DFT results

formula  space group  case  method  result  observed
CuInSSe  Cc  -  SevenNet-0 (machine-learned potential)  energy of formation -0.47 eV per atom  -
CdSnO<sub>2</sub>  P4/nmm  1 GPa  LDA  hole mass (harmonic mean over directions) 0.648 m_e  -
LiNi<sub>2</sub>P  P-3c1  -  PBE  energy of formation -0.46 eV per atom  -
Cu2TaNbO6  R3  at 6 GPa  HSEsol  computed band gap 1.66 eV  -
silver plumbite  C2/c  -4.5% (001) biaxial strain  r2SCAN  energy relative to the unstrained cell 11.59 meV/atom; mean in-plane stress, positive in tension -2.303 GPa  -
W2MoS4Se2  -  sheet, +2% biaxial strain in its plane  RPBE  computed smallest direct gap 1.541 eV  -
rock salt magnesium selenide  Fm-3m  -  GW (G0W0@PBE)  computed smallest direct gap 3.699 eV  MgSe (zinc blende, F-43m): band gap 4.05 eV (300 K)
HfTeSe  P3m1  on the lattice of PdTeSe  r2SCAN  density of states within about 0.2 eV of the Fermi level 0.198 states/eV per atom; mean Fermi velocity 5.166 10⁵ m/s  -